Calculations on Hf5N6Nb (#12) with r²SCAN yield a reflectivity difference ΔR between polarisations at λ = 555 nm of 5 points.
With r²SCAN, we obtain for rock-salt InAs (Fm-3m) a reflectivity difference ΔR between polarisations at λ = 555 nm of 0 points.
With r²SCAN, we obtain for ScHfPd6 (P4/mmm) a reflectivity difference ΔR between polarisations at λ = 555 nm of 0 points.
With r²SCAN, we obtain for Hf5MgN6 (#12) a reflectivity difference ΔR between polarisations at λ = 555 nm of 10 points.
With GGA-PBEsol, we obtain for Hg2Sr5 (#15) (wavelength: 555, thickness: 200) a reflectivity difference ΔR between polarisations at λ = 555 nm of 5 points.
Calculations on La2BiO2 (I4/mmm) (wavelength: 555, thickness: 200) with GGA-PBEsol yield a reflectivity difference ΔR between polarisations at λ = 555 nm of 22 points.
Calculations on Pr2SbO2 (I4/mmm) (wavelength: 555, thickness: 200) with GGA-PBEsol yield a reflectivity difference ΔR between polarisations at λ = 555 nm of 20 points.
Calculations on AsS5Sc6 (#12) with r²SCAN yield a reflectivity difference ΔR between polarisations at λ = 555 nm of 1 points.
With r²SCAN, we obtain for AsOY2 (#166) a reflectivity difference ΔR between polarisations at λ = 555 nm of 2 points.
Calculations on Bi3TeY4 (#139) with r²SCAN yield a reflectivity difference ΔR between polarisations at λ = 555 nm of 1 points.
Calculations on Mg2O13Sn9 (#12) with r²SCAN yield a reflectivity difference ΔR between polarisations at λ = 555 nm of 56 points.
With r²SCAN, we obtain for orthorhombic CaO3V (#62) a reflectivity difference ΔR between polarisations at λ = 555 nm of 2 points.